formula, symmetry, functional, calculated E_gap [eV]
YAu6Al, "C2/m, monoclinic", HSE06 hybrid DFT, 0.00